Crystal; Symmetry; Case; Functional; Remark; Work function [eV]
RhPt₅; Cmmm, no. 65; (100)-oriented surface, film thickness 7.8 Å; HSE12; -; 5.6
LuPo; Fm-3m; (110) surface, 13.0 Å film; DFT (r2SCAN); -; 3.3
Ca4Mg; P-421c; (001) surface, 15.4 Å film; DFT (r2SCAN); -; 2.8
Sr₂Cu; -; thin (110)-oriented layer, thickness ~8 Å, Au replacing the outermost Cu atoms; EV93; -; 2.3
RhSnTe; P2₁/c, no. 14; (010)-oriented surface, film thickness 9.9 Å; DFT (r2SCAN); -; 4.8
HfTi4N5; I4/mmm; (110) surface, 8.6 Å film; DFT (r2SCAN); -; 2.4
Hf2TiMoN2; Amm2; (010) surface, 11.2 Å film; r²SCAN+D3(BJ)-ATM+SOC; -; 3.8
IrRh₂In₃; -; thin (010)-oriented layer, ~13 Å thick ({110} of the parent cubic lattice), outermost In replaced by Ga; DFT (r2SCAN); -; 4.8
LaYAgZn; F-43m, no. 216; (110)-oriented surface, film thickness 12.9 Å; DFT (LDA); -; 3.4
Fe₂Rh₃Cu; P-3m1, no. 164; (10-10)-oriented surface, film thickness 7.2 Å; DFT-PBEsol; doubtful: the cells may differ in a second way, such as a distortion that only some of them made, so their differences needn't come from the stated change; 5.0
K2TcCl6; -; (111) film, about 11 Å thick, with Rb for the outermost K; hybrid DFT (HSE06); -; 5.7
CaTaGe; P4/nmm; (101) surface, 3.6 Å film; DFT (LDA); -; 2.8